| compound | symmetry | method | remark | highest phonon wavenumber at q = 0 (without LO–TO splitting) [cm^-1] |
|---|---|---|---|---|
| IrNb3Pt2 | P4/mmm | PET-OMat-S (machine-learned potential) | without LO-TO splitting | 218 |